DFT results

Task: estimate the ωB97M-V//ωB97X-D3(BJ) result for the gas-phase ion-pair formation e⁻ + Ta(OMe)3 → Ta(OMe)2⁺ + OCH3⁻ + e⁻ (remark: not checked against measurements; a ground state's spin is unsure).
Answer: thermochemical threshold at 0 K 9.94 eV

Task: estimate the ωB97M-V//ωB97X-D3(BJ) result for the gas-phase dissociative electron attachment e⁻ + acnac → CH3C(O)CHC(CH3)NCH2⁻ + H (parent molecule: the neutral radical of the 4-methylamino-3-penten-2-onato ligand) (remark: not checked against measurements).
Answer: thermochemical threshold at 0 K 1.18 eV

Task: estimate the B2GP-PLYP-D3(BJ)//ωB97X-D3(BJ) result for the gas-phase ion-pair formation e⁻ + InMe(SMe) → In(SMe)⁺ + CH3⁻ + e⁻ (remark: not checked against measurements).
Answer: thermochemical threshold at 0 K 8.64 eV

Q: What does PBE0-D3(BJ)//ωB97X-D3(BJ) give for the appearance of Cl⁺ from gaseous InCl2(OH2) under electron impact (co-products: InCl(OH2) + 2 e⁻) (remark: not checked against measurements)?
A: The thermochemical threshold at 0 K is 15.12 eV.

Q: What does ωB97M-V//ωB97X-D3(BJ) give for the gas-phase dissociative electron attachment e⁻ + CH2(SiMe3)2 → (CH3)2SiCH2Si(CH3)3⁻ + CH3 (parent molecule: bis(trimethylsilyl)methane) (remark: not checked against measurements)?
A: The thermochemical threshold at 0 K is 2.91 eV.

Q: What does B2GP-PLYP-D3(BJ)//ωB97X-D3(BJ) give for the DEA reaction of an isolated Mo(O2CH) molecule yielding Mo⁻ and neutral O2CH (remark: not checked against measurements)?
A: The thermochemical threshold at 0 K is 3.37 eV.

Task: estimate the PBE0-D3(BJ)//ωB97X-D3(BJ) result for the gas-phase dissociative electron attachment e⁻ + SiH(NsBu2) → Si(NsBu2)⁻ + H (remark: not checked against measurements; a ground state's spin is unsure).
Answer: thermochemical threshold at 0 K 2.78 eV

Task: estimate the CCSD(T)//ωB97X-D3(BJ) result for the gas-phase dissociative ionization e⁻ + AlCl(AsH3) → Al(AsH3) + Cl⁺ + 2 e⁻ (remark: not checked against measurements).
Answer: thermochemical threshold at 0 K 17.93 eV

Task: estimate the CCSD(T)//ωB97X-D3(BJ) result for the gas-phase dissociative ionization e⁻ + TiCpH3 → TiH3 + Cp⁺ + 2 e⁻ (remark: not checked against measurements; some of this molecule's thresholds have a large triples correction).
Answer: thermochemical threshold at 0 K 12.66 eV

Q: What does PBE0-D3(BJ)//ωB97X-D3(BJ) give for the gas-phase ion-pair formation e⁻ + AlH(NMe2)2 → AlH(NMe2)⁺ + NMe2⁻ + e⁻ (remark: not checked against measurements)?
A: The thermochemical threshold at 0 K is 10.05 eV.

Task: estimate the ωB97M-V//ωB97X-D3(BJ) result for the gas-phase dissociative ionization e⁻ + 1,4-C6H4F2 → C6H3F2 (SMILES Fc1[c]cc(F)cc1) + H⁺ + 2 e⁻ (parent molecule: 1,4-difluorobenzene).
Answer: thermochemical threshold at 0 K 18.41 eV

Task: estimate the r2SCAN-D4//ωB97X-D3(BJ) result for the F⁻ + GaBr⁺ ion-pair channel of gas-phase GaFBr under electron impact (remark: not checked against measurements).
Answer: thermochemical threshold at 0 K 9.59 eV

Q: What does r2SCAN-D4//ωB97X-D3(BJ) give for the gas-phase dissociative electron attachment e⁻ + Sn(NMe2) → Sn⁻ + NMe2 (remark: not checked against measurements)?
A: The thermochemical threshold at 0 K is 1.08 eV.

Q: What does ωB97M-V//ωB97X-D3(BJ) give for the gas-phase dissociative electron attachment e⁻ + WO2(NMe2)2 → WO2(NMe2) + NMe2⁻ (remark: not checked against measurements)?
A: The thermochemical threshold at 0 K is 3.32 eV.

Task: estimate the B2GP-PLYP-D3(BJ)//ωB97X-D3(BJ) result for the gas-phase reaction e + TeH(SiH3) → SiH3⁺ + TeH + 2e (remark: not checked against measurements).
Answer: thermochemical threshold at 0 K 10.64 eV

Task: estimate the B2GP-PLYP-D3(BJ)//ωB97X-D3(BJ) result for gas-phase RuCl2⁺ production via e⁻ + RuCl2(NH2) → RuCl2⁺ + NH2 + 2e⁻ (remark: not checked against measurements).
Answer: thermochemical threshold at 0 K 11.96 eV

Q: What does B2GP-PLYP-D3(BJ)//ωB97X-D3(BJ) give for the gas-phase dissociative ionization e⁻ + Me2SO2 → CH3SO2CH2 + H⁺ + 2 e⁻ (parent molecule: dimethyl sulfone) (remark: not checked against measurements)?
A: The thermochemical threshold at 0 K is 17.94 eV.

Q: What does CCSD(T)//ωB97X-D3(BJ) give for the gas-phase reaction e + GeH(OH)3 → OH⁺ + GeH(OH)2 + 2e (remark: not checked against measurements)?
A: The thermochemical threshold at 0 K is 17.54 eV.

Task: estimate the r2SCAN-D4//ωB97X-D3(BJ) result for the gas-phase dissociative electron attachment e⁻ + Rh(allyl)(CO)3 → Rh(CO)3⁻ + allyl (remark: not checked against measurements).
Answer: thermochemical threshold at 0 K -0.33 eV

Q: What does B2GP-PLYP-D3(BJ)//ωB97X-D3(BJ) give for dissociative attachment of an electron to the isolated 1:1 pyridine adduct of BBr3 to give the BBr3⁻ anion and free pyridine (py: pyridine) (remark: not checked against measurements)?
A: The thermochemical threshold at 0 K is 0.42 eV.

Q: What does B2GP-PLYP-D3(BJ)//ωB97X-D3(BJ) give for NCO⁻ formation from AsH2(NCO) by gas-phase DEA with loss of neutral AsH2 (remark: not checked against measurements)?
A: The thermochemical threshold at 0 K is -0.33 eV.

Q: What does PBE0-D3(BJ)//ωB97X-D3(BJ) give for the gas-phase ion-pair formation e⁻ + Rh(MeCp)(C4H6) → Rh(MeCp)⁻ + 1,3-C4H6⁺ + e⁻ (ligand: butadiene) (remark: not checked against measurements; the double hybrid and the other functionals disagree)?
A: The thermochemical threshold at 0 K is 11.41 eV.

Task: estimate the ωB97M-V//ωB97X-D3(BJ) result for the appearance of H⁺ from gaseous ZrHCl under electron impact (co-products: ZrCl + 2 e⁻) (remark: not checked against measurements; a ground state's spin is unsure).
Answer: thermochemical threshold at 0 K 16.58 eV

Task: estimate the B2GP-PLYP-D3(BJ)//ωB97X-D3(BJ) result for the gas-phase dissociative electron attachment e⁻ + AlMe(OtBu) → Al(OtBu) + CH3⁻ (remark: not checked against measurements).
Answer: thermochemical threshold at 0 K 1.38 eV

Q: What does B2GP-PLYP-D3(BJ)//ωB97X-D3(BJ) give for the MnCl⁻ + O dissociation channel of electron attachment to an isolated MnOCl molecule (remark: not checked against measurements)?
A: The thermochemical threshold at 0 K is 2.41 eV.

Q: What does CCSD(T)//ωB97X-D3(BJ) give for the gas-phase dissociative ionization e⁻ + PBr3 → PBr2 + Br⁺ + 2 e⁻ (remark: not checked against measurements)?
A: The thermochemical threshold at 0 K is 14.18 eV.

Q: What does PBE0-D3(BJ)//ωB97X-D3(BJ) give for electron-impact cracking of AsFCl2 gas to AsFCl⁺ + Cl + 2e⁻ (remark: not checked against measurements)?
A: The thermochemical threshold at 0 K is 12.18 eV.

Task: estimate the CCSD(T)//ωB97X-D3(BJ) result for the gas-phase electron-impact dissociative ionization Zr(OH) + e⁻ → Zr⁺ + OH + 2e⁻ (remark: not checked against measurements; an atom's spin-orbit lowering may be too small).
Answer: thermochemical threshold at 0 K 11.92 eV

Task: estimate the B2GP-PLYP-D3(BJ)//ωB97X-D3(BJ) result for the gas-phase ion-pair formation e⁻ + SiCl2(SMe) → SiCl2⁺ + SMe⁻ + e⁻ (remark: not checked against measurements).
Answer: thermochemical threshold at 0 K 9.73 eV

Q: What does CCSD(T)//ωB97X-D3(BJ) give for the gas-phase dissociative electron attachment e⁻ + ZrCpMe2 → ZrCpMe + CH3⁻ (remark: not checked against measurements)?
A: The thermochemical threshold at 0 K is 2.93 eV.

Q: What does B2GP-PLYP-D3(BJ)//ωB97X-D3(BJ) give for the gas-phase dissociative electron attachment e⁻ + RhCp(CO)(N2) → RhCp(CO)⁻ + N2 (remark: not checked against measurements)?
A: The thermochemical threshold at 0 K is -0.43 eV.

Q: What does ωB97M-V//ωB97X-D3(BJ) give for the appearance of O⁺ from gaseous ReO2Cl3 under electron impact (co-products: ReOCl3 + 2 e⁻) (remark: not checked against measurements)?
A: The thermochemical threshold at 0 K is 17.99 eV.